DFT results

With transition-state theory on r²SCAN+rVV10, we obtain for the reaction C6H11O* + H2 → C6H12O + H* at a full inhibitor layer of 3-hexyne (bound by hexyne + H* → C6H11*; 3.0 per nm²) on hydroxylated monoclinic ZrO2(-111), with 4.5 bridging OH per nm² (1.33 nm² cell, gas at 10 Pa) (remark: this method missed its lab check on layers' densities and losses) a −kB d ln k_des/d(1/T) of the gaseous product at 250 °C of 0.90 eV, a log10 of the prefactor of desorption of the gaseous product in s⁻¹ at 250 °C of 19.3 and a log10 of the first-order rate constant for desorption of the gaseous product in s⁻¹ at 250 °C of 10.7. Calculations on BuOH adsorbed on bare W(110) (coverage 0.88 × 10¹⁴ cm⁻², molecular state) with rev-vdW-DF2 (remark: the same calculation in r2SCAN+rVV10 missed its lab check) yield an adsorption energy E_ads (negative = exothermic) of -1.16 eV. With ωB97M-V//ωB97X-D3(BJ), we obtain for the gas-phase dissociative ionization e⁻ + CuMe → Cu + CH3⁺ + 2 e⁻ (remark: not checked against measurements) a 0 K thermochemical limit for the reaction of 12.18 eV. Calculations on the electron-induced loss of a singly charged fluorine cation from gas-phase MoF₃Cl₃ leaving neutral MoF₂Cl₃ and 2 free electrons with B2GP-PLYP-D3(BJ)//ωB97X-D3(BJ) (remark: not checked against measurements) yield a 0 K thermochemical limit for the reaction of 20.54 eV. With harmonic transition-state theory on RPBE//rev-vdW-DF2, we obtain for the reaction cyclo[CH(SiCl3)CHCHCHCH]* → (Cp)* + SiCl3* on Si-terminated C49-TiSi2(021) (axes a < c < b) (remark: a much lower path may exist; DFT didn't follow the whole path) a log₁₀(k_−1/s⁻¹), reverse step, per site with θ = 1 for each reacting adsorbate, T = 300 °C of -2.2 and a log10 of the probability of reaction per surface impingement from the gas at 300 °C of -21.6. Calculations on a C atom (bonded to 2 N, and to Si of the surface) of intact adsorbed 1,3-dimethylimidazol-2-ylidene on 2×1-reconstructed Si(100) slab with both atoms of every dimer singly Cl-terminated (surface coverage 0.85 nm⁻²) with r²SCAN+rVV10 (remark: a bond of the surface opens) yield a r(C-N) of 1.35 Å, a C–Si bond length to the surface of 1.91 Å and a vertical offset Δz from the highest non-H atom of the pre-adsorption surface of 0.0 Å. Calculations on an O vacancy (charge +1; the missing O was bonded to 3 In and 1 Ga; nearest metals Ga at 1.8 Å, In at 2.3 Å, In at 2.6 Å, In at 2.7 Å and In at 3.7 Å) in amorphous oxide with a metal composition of In:Ga:Zn = 3:2:1 with HSE06 hybrid DFT (remark: not checked against measurements; a learned potential made the glass) yield an energy with respect to the mean of the two adjacent charge states (positive means this state is never stable) of 0.73 eV. Calculations on a C atom (bonded to H, C and N; 3.0 Å above the adsorbate-free surface's top heavy atom) of intact adsorbed imidazole on adsorbate-free Cu(111) (surface coverage 1.14 nm⁻²) with r²SCAN on r²SCAN+rVV10 geometries yield a ground-state q_Bader(C) of 0.46 e. With r2SCAN meta-GGA, we obtain for the Σ27 (115)[1-10] symmetric tilt grain boundary in fcc Al a shortest Al–Al interatomic distance of 2.68 Å. Calculations on gaseous Al(CH3CH(CH2)CH3)2I (10 Pa diluted in 100 Pa N₂) with unimolecular rate theory on r²SCAN-D4//PBE0-D3(BJ) (remark: the same calculation in ωB97M-V missed its lab check on main-group rates) yield a log10 of the total rate of unimolecular breakdown in one step, in s⁻¹, at 100 °C of -0.1, a log10 of the total rate of unimolecular breakdown in one step, in s⁻¹, at 200 °C of 2.7, a log10 of the total rate of unimolecular breakdown in one step, in s⁻¹, at 300 °C of 4.5, a log10 of the total rate of unimolecular breakdown in one step, in s⁻¹, at 400 °C of 5.8 and a decomposition temperature at a total one-step unimolecular rate of 0.01 s⁻¹ of 50 °C. With CCSD(T)//ωB97X-D3(BJ), we obtain for the gas-phase dissociative ionization e⁻ + SnF(OH)3 → Sn(OH)3 + F⁺ + 2 e⁻ (remark: not checked against measurements) a 0 K thermochemical limit for the reaction of 22.26 eV. Calculations on Ta on W(110) in pseudomorphic registry (1-monolayer film) with r²SCAN+rVV10 yield a work function, φ of 4.99 eV, a shortest adlayer–W(substrate) interatomic distance, first adlayer of 2.76 Å, a net atomic charge from Bader analysis, per first-layer atom of 0.15 e, a magnitude of the topmost atomic layer's Hirshfeld magnetic moment per atom (spin only) of 0.00 μB and a d-band center of the topmost atomic layer (EF = 0) of 1.09 eV. Calculations on rhodium silicide (P2₁3) (0.2 at.% Rh-rich) with r²SCAN + transition-state theory with r²SCAN vibrations (remark: this method missed its lab check on diffusion in compounds; a lower path may exist) yield an Ea of the net-transport (non-tracer) diffusivity of Rh at 300 °C of 0.72 eV, a base-10 logarithm of the net-transport diffusion coefficient of rhodium, as distinct from its tracer value, in cm²/s at 100 °C of -18.6, a base-10 logarithm of the net-transport diffusion coefficient of rhodium, as distinct from its tracer value, in cm²/s at 300 °C of -14.7, a base-10 logarithm of the net-transport diffusion coefficient of rhodium, as distinct from its tracer value, in cm²/s at 400 °C of -13.8, a pre-exponential factor of the net-transport (not tracer) diffusion coefficient of Rh of 5e-09 cm²/s and a Va of D_Rh (net-transport diffusivity, not tracer) of -0.21 atomic volumes. Calculations on the Langmuir–Hinshelwood reaction between C₆H₆* and O* giving cyclo[CCHCHCHCHCH]* and OH* on Rh(111) with harmonic transition-state theory on rev-vdW-DF2 (remark: this method missed its lab check on barriers) yield a log10 of the site-normalized forward rate constant in s⁻¹ at unit coverages, 200 °C of -3.6, a log10 of the site-normalized forward rate constant in s⁻¹ at unit coverages, 300 °C of -0.6, a log10 of the site-normalized forward rate constant in s⁻¹ at unit coverages, 400 °C of 1.5 and a log₁₀(k_−1/s⁻¹), reverse step, per site with θ = 1 for each reacting adsorbate, T = 300 °C of 6.4. With rev-vdW-DF2, we obtain for the reaction SiFN(CH3)2* → SiN(CH3)2* + F* on Si-terminated NbSi2(10-12) (remark: this method missed its lab check) an activation energy from the adsorbed reactant of 0.93 eV. Calculations on an adlayer of atomic C on Al/Co-terminated CoAl(110) (0.91 nm² cell) with rev-vdW-DF2 yield a work function for an areal density of 1.1 adsorbates per nm² of 5.01 eV, an adsorbate Bader charge, averaged over the adlayer, at 1.1 adsorbates/nm² of -1.66 e, a work function for an areal density of 4.4 adsorbates per nm² of 5.01 eV, an adsorbate Bader charge, averaged over the adlayer, at 4.4 adsorbates/nm² of -1.36 e, a work function for an areal density of 5.5 adsorbates per nm² of 5.09 eV and an adsorbate Bader charge, averaged over the adlayer, at 5.5 adsorbates/nm² of -1.27 e. Calculations on a 6-layer stack of InSe in AbbA BccB CaaC AbbA BccB CaaC stacking (sites lettered from the bottom, anions in capitals) with rev-vdW-DF2 with spin-orbit coupling (remark: not checked against measurements) yield a CBM weight on layer 5 from the bottom of 18 % and a CBM weight on layer 6 from the bottom of 16 %. Calculations on substitutional tungsten on the zinc site (WZn) in indium gallium zinc oxide (R3m) (ordered structure, +4 charge state, defect concentration 1×10²⁰ cm⁻³, electron-phonon scattering neglected) with HSE06 (partly with r²SCAN force constants) + T-matrix and Boltzmann transport (remark: the same calculation in r2SCAN missed its lab check on dopants that give free carriers; the defect's scattering is probably a little low; the real, disordered material conducts heat much less well) yield a κ_lat perpendicular to c at 300 K of 16.6 W/m·K and a lattice thermal conductivity along the c axis at 300 K of 13.1 W/m·K. Calculations on a silicon-on-nitrogen antisite (SiN) in beta-silicon nitride (charge 0, spin 1/2, on the N site with 3 Si at a mean 1.73 Å, about C3h symmetry, nucleus: Si with 3 Si at 2.12 Å, part of the defect and with the most spin) with r²SCAN on HSE06 geometries (remark: this charge is never the stable one) yield an atomic spin population (Voronoi partitioning) of 0.569 electrons. Calculations on an ordered monolayer of the phosphonic acid C18H39O3P (R-PO(OH)2 → RPO3H* + H*, R = octadecyl, H* on a surface anion) on TiO₂(101) (anatase, clean surface) with r²SCAN+rVV10 on rev-vdW-DF2 geometries (remark: not checked against measurements; a small difference, which magnifies errors) yield a reaction energy per additional molecule as coverage goes from 2.58 to 3.45 nm⁻² (negative if favourable) of -3.4 eV. Calculations on Ta at the coincidence interface of Cu(111) with Ta-terminated WC-type TaN(0001) (most stable site, solute coverage 1 atom per 0.66 nm², 4:3 coincidence cell, 30° rotation, TaN strained -0.6% and -0.6%) with r2SCAN meta-GGA (remark: an idealized interface, with no sites tried inside the TaN) yield a shortest Ta-Cu distance from the solute of 2.48 Å, a d_min(Ta-Ta) at the solute of 2.62 Å, a net Bader charge of the Ta solute of 0.87 e, a Hirshfeld spin moment of the Ta solute of 0.00 μB and a Voronoi volume VV of solute Ta of 13.6 Å3. With r²SCAN+rVV10, we obtain for a freestanding (011)-oriented HfO₂ thin film 8 cation layers thick, cut from the ferroelectric orthorhombic Pca2_1 phase (polar c axis, 1×2 supercell, 3 F⁻ adsorbed on the positive surface and as many O replaced by F on the negative surface per 74 Å² cell) (remark: not checked against measurements; it may have no barrier to the lower form; only metastable) a deviation of the cation interplanar spacing d_1,2 from its bulk value (planes indexed from the surface with positive polarization charge) of -18.9 %, a deviation of the cation interplanar spacing d_2,3 from its bulk value (planes indexed from the surface with positive polarization charge) of 5.9 %, a deviation of the cation interplanar spacing d_3,4 from its bulk value (planes indexed from the surface with positive polarization charge) of -4.1 %, a deviation of the cation interplanar spacing d_4,5 from its bulk value (planes indexed from the surface with positive polarization charge) of -0.8 %, a deviation of the cation interplanar spacing d_5,6 from its bulk value (planes indexed from the surface with positive polarization charge) of -0.2 % and a deviation of the cation interplanar spacing d_6,7 from its bulk value (planes indexed from the surface with positive polarization charge) of 1.8 %. Calculations on the Cu(111)/Si-terminated 3C-SiC(111) coincidence interface containing Zr (interfacial solute density of one atom per 0.72 nm², 13:9 surface cells in coincidence at 13.9°, SiC side strained by -1.4% and -1.4%) with r2SCAN meta-GGA (remark: not checked against measurements; an idealized interface, with no sites tried inside the SiC; the conductor would break within itself first) yield a ΔE_seg^s, bulk Cu substitutional site → Cu fracture surface (negative if segregation is favored) of -0.37 eV. Calculations on OH⁻-mediated Si–N bond breaking in the Si(NH₂)₂F-NHSiH₃ cluster model of silicon nitride in water (with 3 extra explicit water molecules and 1 M etchant, via an associative route) with PBE0-D3(BJ)/SMD//B3LYP-D4 (remark: this method missed its lab check) yield a Gibbs energy change ΔG for forming the prereaction complex from the separated reactants at 25 °C of 25.9 kJ mol⁻¹, a free energy of the Si–O bond-forming transition state TS1 relative to the isolated reactants at 25 °C of 53.9 kJ mol⁻¹, a relative free energy ΔG of the adduct IM1 at 25 °C (separated reactants taken as zero) of -2.3 kJ mol⁻¹, a ΔG(separated reactants → TS2) at 25 °C (H transfer) of 30.2 kJ mol⁻¹, a relative Gibbs energy of the adduct INT2 (25 °C, separated reactants as zero) of 28.0 kJ mol⁻¹ and a Gibbs free energy change from the isolated reactants to the third transition state (coupled Si-N cleavage and H transfer) at 25 °C of 29.1 kJ mol⁻¹. Calculations on a freestanding (1̄01)-oriented monoclinic Hf₀.₅Zr₀.₅O₂ (P21/c) thin film with a thickness of 8 cation layers (layered Hf/Zr ordering, 1 adsorbed HF per face, 35 Å² surface cell) with PBEsol on r²SCAN+rVV10 geometries (remark: not checked against measurements; sensitive to the arrangement of H) yield an absolute vacuum-level difference between the two surfaces of 0.00 eV. Calculations on the gas-phase dissociative electron attachment e⁻ + Ir(NMe2)3 → Ir(NMe2)2 + NMe2⁻ with B2GP-PLYP-D3(BJ)//ωB97X-D3(BJ) (remark: not checked against measurements) yield a 0 K thermochemical limit for the reaction of 2.69 eV. Calculations on atomic Mo adsorbed on Mo(110) precovered with 10.7 F per nm² (1.12 nm² cell) with RPBE//rev-vdW-DF2 (remark: the same calculation in rev-vdW-DF2 missed its lab check on clean surfaces; the layer rearranges into a higher form than its reference, and a lower one may exist; the layer has a lower arrangement that the search missed) yield a formation energy with solid elemental Mo as reference of 1.42 eV and a ΔE_ads relative to the clean surface (positive = weaker adsorption) of 0.42 eV. Calculations on a suspended (010)-oriented film, 0.67 nm in thickness, of nickel monosilicide (Pnma) (4 layers of atoms, upper face decorated with ordered fluorine adatoms (3.5 nm⁻²), J ∥ [001], T = 300 K) with r2SCAN meta-GGA (remark: not checked against measurements) yield a ballistic electrical conductance per unit transverse length of 3.22 G₀/nm, a ballistic Landauer conductance per cross-sectional area G/A of 0.373 ×10¹⁵ S/m², a bulk-normalized ballistic conductance per area of 0.743, a conductivity relative to bulk at the same constant relaxation time of 0.374 and a ballistic conductance normalised by that of the bare film for the same transport direction of 0.763. With r²SCAN+rVV10, we obtain for EtCOOH adsorbed on amorphous SiO2 with 4.1 OH per nm² (coverage 0.69 per nm², intact) (remark: one small patch, and a learned potential made the glass; the surface is metastable, as it has a lower form) an E_def,surf of 0.07 eV, an energy cost of distorting the adsorbate from its free geometry to its adsorbed geometry of 0.04 eV, an interaction energy of the deformed adsorbate and surface of -1.29 eV and an E_ads,nl (nonlocal dispersion part of the adsorption energy) of -0.36 eV. With HSE06-D3(BJ)//r²SCAN+rVV10, we obtain for the reaction In* + F* + Ga(NMe2)3(g) → In(NMe2)* + GaF(NMe2)2(g) at a top In atom (originally bonded to 3 O and 3 F) on fluorine-terminated bixbyite-type In₂O₃(111) with a F surface density of 3.4 nm⁻² (1.78 nm² supercell) (remark: not checked against measurements) a reaction energy of the ligand's uptake of -0.04 eV. Calculations on Zn on Si's site in 4H-SiC (P63mc) (4H polytype, charge +1, spin 3/2, on the hexagonal site of Si, about C3v symmetry, nucleus: C with 3 Si at 1.87 Å and 1 Zn at 2.08 Å, with the most spin, mean of 4 alike) with r²SCAN on HSE06 geometries yield an atomic spin population (Voronoi partitioning) of 0.379 electrons. Calculations on the aqueous reaction Zn(OH)(H₂O)₂-OIn(OH)₂(H₂O) + H₃PO₄ (Zn-O scission, cluster model of In, Ga, Zn or Sn oxide, e.g. IGZO, ITO) (3 additional explicit water molecules, 1 M etchant, pathway in which the metal first binds the incoming group) with ωB97M-V/SMD//B3LYP-D4 (remark: this method missed its lab check; includes the metal's uptake of water; the metal may hold too few waters; forms with a further bridge, which can be much lower, were left out) yield a ΔE_elec of the reactant complex vs. separated reactants of -132.3 kJ mol⁻¹, a TS1 electronic energy relative to the free reactants (Zn-O bond forms) of -129.6 kJ mol⁻¹, an electronic energy ΔE of the intact-bond intermediate with a new non-aqua ligand on the metal, measured from the isolated reactants of -163.9 kJ mol⁻¹, an electronic energy of the zinc–oxygen bond cleavage transition state (TS2) referenced to the infinitely separated reactants of -119.1 kJ mol⁻¹ and a product complex (PC) electronic energy relative to infinitely separated reactants of -141.4 kJ mol⁻¹.